CsRhSe2 (P-3m1), point defect V_{Cs}^0, 36-atom cell, chemical potentials of the pure elements by PET-OMat-S (machine-learned potential) → energy of formation 0.7 eV